MnZrCl6 in R-3 / r2SCAN+U+rVV10 / mean electron mass 3.70 electron masses
orthorhombic Cu2SrO3 in Cmmm, #65 / r²SCAN / mean electron mass 2.40 electron masses